{"compound": "c-indium oxide", "system": "Fe dopant on an In site (FeIn), S6-symmetric In site, charge +2, 3 unpaired electrons", "method": "DFT-PBEsol", "distance from Fe to O (the 6 nearest O) [Å]": 1.91, "stretching force constant between Fe and O (the 6 nearest O) [eV/Å²]": 2.9}
{"compound": "rhombohedral indium gallium zinc oxide", "space_group": "R3m", "system": "Fe dopant on a Zn site (FeZn), ordered structure, charge state +2, 4 unpaired electrons", "method": "DFT-HSE06", "remark": "its small supercell probably lowers the symmetry", "distance from Fe to O (the 5th nearest O) [Å]": 2.07, "stretching force constant between Fe and O (the 5th nearest O) [eV/Å²]": 2.0}
{"compound": "monoclinic gallium oxide", "system": "Fe dopant on a Ga site (FeGa), octahedral Ga site, charge +2, 3 unpaired electrons", "method": "DFT-HSE06", "distance from Fe to O (the 5th to 6th nearest O) [Å]": 1.96, "stretching force constant between Fe and O (the 5th to 6th nearest O) [eV/Å²]": 3.2}